Computed values

4H-SiC (P63mc), S on C's site next to vanadium (V, which isn't a vacancy) on Si's site, in its lowest form at each charge | HSE06 (remark: not checked against measurements) | relaxation volume ΔV_rel of the +1 charge state, Fermi energy at the valence band edge: 13.0 Å3 | relaxation volume (charge state +1, electron reservoir at the CBM): 13.3 Å3 | sensitivity of the defect formation energy to biaxial tensile strain in the (001) plane, charge state +1, electron chemical potential at the VBM: -476 meV/% | linear coefficient of E_f(ε) for uniaxial stress in the [100] direction, ε > 0 in tension, charge state +1, εF at the VBM: -188 meV/%
alpha-Al2O3, (Zn(Al) + Si(Al)) complex, ground-state configuration in each charge state | DD-r2SCAN (remark: not checked against measurements) | relaxation volume ΔV_rel of the +1 charge state, Fermi energy at the valence band edge: 1.3 Å3 | relaxation volume (charge state +1, electron reservoir at the CBM): 9.3 Å3
monoclinic HfO2 (P21/c), F on O's site next to Sc on Hf's site, in its lowest form at each charge | DD-r2SCAN (remark: not checked against measurements) | relaxation volume ΔV_rel of the +1 charge state, Fermi energy at the valence band edge: 0.0 Å3 | relaxation volume (charge state +1, electron reservoir at the CBM): 1.2 Å3